Computed values

harmonic transition-state theory on r2SCAN+rVV10//rev-vdW-DF2 predicts that Si2H6* → SiH3SiH2* + H* on Mo(321) precovered with 10.8 F/nm² (supercell area of 1.11 nm²) (remark: the same calculation in rev-vdW-DF2 missed its lab check on clean surfaces' barriers; an adsorbed state may be short-lived; the saddle is mainly another motion than the bond's breaking) has a log10 of the reverse rate constant in s⁻¹ at 300 °C, per site at unit coverages of 12.6.